Computed values

1. 4-atom In cluster on H-covered Si(100)-(2×1), each dimer atom bearing one H, unreacted adsorbed state: r²SCAN+rVV10 (remark: this method missed its lab check; rests on an intact structure that is metastable against reacting with the surface; the flat form isn't level) energy of the heaped or upright form less the flat-lying form 0.23 eV